First-principles data

[DD-RSH-CAM] ordered SrS₀.₅Te₀.₅ (P4/mmm): calculated minimum vertical band gap = 3.194 eV
[HSE06 hybrid DFT] NbMoPd (P4/nmm), biaxial ε∥ = -1%, (001) plane: calculated band gap Eg = 0.0 eV
[HSE06 hybrid DFT] Ba₄O₃ (P4̄3m): atomic volume = 32 Å3/atom
[r2SCAN meta-GGA] RuGe₂ (C2/m), under 5 GPa (remark: doubtful: the average over energy may be far from the value at the Fermi level itself, and can even change the other way): density of states N(E) averaged over approximately EF ± 0.2 eV = 0.170 states/eV per atom
[GGA-PBEsol] Mo (Im-3m), +1% uniaxial strain along [110], other dimensions held: electron-phonon mass enhancement parameter λ = 0.432, average distance an electron travels between collisions at 300 K = 12.47 nm [experiment: Mo (bcc, Im-3m): electron–phonon coupling constant 0.41 (by McMillan's formula, Coulomb pseudopotential taken as 0.13)]
[WC] ordered BaTe₀.₇₅S₀.₂₅ (Pm3̄m): calculated minimum vertical band gap = 1.642 eV
[r2SCAN meta-GGA] Fe₃Ge (Pm3̄m), biaxial ε∥ = +1.6%, (001) plane: frequency of the lowest Γ-point optical mode (negative values denote imaginary frequencies) = 183.8 cm^-1
[HSE06 hybrid DFT] Pb₂SnNbO₆ (R3m): calculated band gap Eg = 0.0 eV
[r2SCAN+D4] In2Al5Sb4As3 (R3m), at 3 GPa: calculated band gap Eg = 1.0 eV
[GGA-PBEsol] BAl2P2As (P3m1): frequency of the lowest Γ-point optical mode (negative values denote imaginary frequencies) = 75.49 cm^-1
[GGA-PBEsol] B2 CoAl (Pm-3m): density of states N(E) averaged over approximately EF ± 0.4 eV = 0.505 states/eV per atom, modulus of rigidity (Hill average) = 126.3 GPa, Young's modulus (Voigt–Reuss–Hill average) = 311.5 GPa, maximum phonon frequency at Γ (simulation cell) = 370.8 cm^-1, ν_VRH = 0.233, longitudinal acoustic velocity (polycrystalline average) = 7.562 km/s [experiment: Young's modulus 300 GPa]
[r2SCAN meta-GGA] ordered YSc₀.₅In₀.₅N₂ (P4/mmm), biaxial ε∥ = -1.5%, (001) plane: atomic volume = 13 Å3/atom
[PBEsol+D3(BJ)] Li₂MgCl₂Br₂ (Cmmm): conduction-band effective mass = 0.31 m_0
[HSE06 hybrid DFT] SrS2 (Immm): ρ_calc = 3.143 g cm⁻³, average nearest-neighbor distance ⟨dNN⟩ = 2.416 Å, length of lattice vector a = 5.236 Å, b-axis lattice constant = 5.329 Å, cell length c = 5.746 Å, mean bond length between the Sr site and its 8 nearest neighbours = 3.076 Å
[GGA-PBEsol] CaN₂ (I4/mmm): atomic volume = 12 Å3/atom
[SevenNet-l3i5 (machine-learned potential)] Ru2ZnAl3 (Cmmm): formation energy = -0.6 eV atom⁻¹